We ran r2SCAN+rVV10 on La2IrS (R-3m) and found that its optical dielectric constant (real part, 633 nm) is 13 and its dielectric loss factor ε″ at 633 nm wavelength is 7.4.
When K8SrTe6 (I-42m) is calculated with r2SCAN+rVV10, the optical dielectric constant (real part, 633 nm) is 3.3 and the dielectric loss factor ε″ at 633 nm wavelength is 0.08.
When Ba2Pd6AuSb (C2/m) is calculated with r2SCAN, the optical dielectric constant (real part, 633 nm) is 1.6 and the dielectric loss factor ε″ at 633 nm wavelength is 19.
We ran r2SCAN on Ni2Au2Zn3 (C2/m) and found that its optical dielectric constant (real part, 633 nm) is -4.5 and its dielectric loss factor ε″ at 633 nm wavelength is 16.
We ran r2SCAN on CaCu6Ga2 (P4/mmm) and found that its optical dielectric constant (real part, 633 nm) is -13 and its dielectric loss factor ε″ at 633 nm wavelength is 11.
We ran r2SCAN on Sc8CN3S3 (R-3m) and found that its optical dielectric constant (real part, 633 nm) is 3.4 and its dielectric loss factor ε″ at 633 nm wavelength is 4.6.
When La4MgZn2Ga (R-3m) is calculated with r2SCAN, the optical dielectric constant (real part, 633 nm) is -3.8 and the dielectric loss factor ε″ at 633 nm wavelength is 24.
When MnNiRh4Ga2 (P4/mmm) is calculated with r2SCAN, the optical dielectric constant (real part, 633 nm) is 2.0 and the dielectric loss factor ε″ at 633 nm wavelength is 25.
When Zr3Ge2 (P4/mbm) is calculated with r2SCAN, the optical dielectric constant (real part, 633 nm) is 5.9 and the dielectric loss factor ε″ at 633 nm wavelength is 18.
When HfTi5Ga6 (Immm) is calculated with r2SCAN, the optical dielectric constant (real part, 633 nm) is 2.6 and the dielectric loss factor ε″ at 633 nm wavelength is 17.
We ran r2SCAN on Ho3Rh9Sn3Si2 (P-62m) and found that its optical dielectric constant (real part, 633 nm) is 1.1 and its dielectric loss factor ε″ at 633 nm wavelength is 21.
We ran r2SCAN on Sr3Pt3Ga8 (Immm) and found that its optical dielectric constant (real part, 633 nm) is -1.2 and its dielectric loss factor ε″ at 633 nm wavelength is 24.
When Cu7Au3Al4 (C2/m) is calculated with r2SCAN, the optical dielectric constant (real part, 633 nm) is -5.9 and the dielectric loss factor ε″ at 633 nm wavelength is 9.2.
When BaPtAuAl5 (Imm2) is calculated with r2SCAN, the optical dielectric constant (real part, 633 nm) is 2.5 and the dielectric loss factor ε″ at 633 nm wavelength is 20.
We ran r2SCAN on Y3ZnIn2 (P-3m1) and found that its optical dielectric constant (real part, 633 nm) is -0.89 and its dielectric loss factor ε″ at 633 nm wavelength is 25.
When Ti3Si (Pmmn) is calculated with r2SCAN, the optical dielectric constant (real part, 633 nm) is 1.1 and the dielectric loss factor ε″ at 633 nm wavelength is 24.
We ran r2SCAN+rVV10 on PtRh3Se8 (C2/m) and found that its optical dielectric constant (real part, 633 nm) is 5.7 and its dielectric loss factor ε″ at 633 nm wavelength is 16.
When Hf3Ir3GaGe2 (P-62m) is calculated with r2SCAN, the optical dielectric constant (real part, 633 nm) is 8.4 and the dielectric loss factor ε″ at 633 nm wavelength is 20.
When Sr6MgZn5 (Cmmm) is calculated with r2SCAN, the optical dielectric constant (real part, 633 nm) is -6.2 and the dielectric loss factor ε″ at 633 nm wavelength is 12.
When Sr3Ag2Au3 (Cmcm) is calculated with r2SCAN, the optical dielectric constant (real part, 633 nm) is -5.3 and the dielectric loss factor ε″ at 633 nm wavelength is 14.
When Zr4Cu2S (C2/m) is calculated with r2SCAN, the optical dielectric constant (real part, 633 nm) is -2.3 and the dielectric loss factor ε″ at 633 nm wavelength is 17.
When Ti3Ru4Al (R-3m) is calculated with r2SCAN, the optical dielectric constant (real part, 633 nm) is 26 and the dielectric loss factor ε″ at 633 nm wavelength is 34.
When TiTaMo (C2/m) is calculated with r2SCAN, the optical dielectric constant (real part, 633 nm) is -0.98 and the dielectric loss factor ε″ at 633 nm wavelength is 24.
When Ca3Mg2In9 (Immm) is calculated with r2SCAN, the optical dielectric constant (real part, 633 nm) is -3.2 and the dielectric loss factor ε″ at 633 nm wavelength is 33.